LDA predicts that rock-salt ZnS doped with 41.7 at.% Ca (cation basis) (stress-free, one quasi-random Zn28Ca20S48 cell) (remark: the same calculation in HSE06 missed its lab check) has a computed band gap (counting any defect levels) of 2.05 eV.
HSE06 on r2SCAN+rVV10 geometries gives Pca2₁ ZrO2:N (3.12% anion-site substitution, 1.56% of O sites vacant for charge compensation) ((111) film at 0% biaxial strain, Zr32O61N2 cell, uniform polarization reversal with the polar and spacer layers swapping roles) a computed band gap (at the transition state) of 4.39 eV.